## regular Hf atom (as a self-trapping site) near the interface of amorphous HfO2 on amorphous In3GaZn2O8, d = 2.4 Å from interface 1 into a-HfO2, local coordination 6 × O
HISS results
remark: one site in one model; shallow levels aren't counted; includes a wider rearrangement of the stack
stable defect charge at EF − EV = 0, with EV that of a-In3GaZn2O8: 2 e
stable charge q with the Fermi energy at the amorphous In3GaZn2O8 conduction-band edge: 0.00 e